Simulation summary

| formula | symmetry | case | method | mean atomic volume [Å^3/atom] |
|---|---|---|---|---|
| RbK2InCl4 | P2/m | -1.5% equibiaxial strain in (001) | LDA | 29.4 |